DFT results

## inverse Heusler Mn2RuSn, -1.5% biaxial strain in the (111) plane
GGA-PBEsol results
remark: doubtful
magnetic moment: 0.50 μ_B/atom

## SrYO4 [Cm]
GGA-PBEsol results
B_0: 84 GPa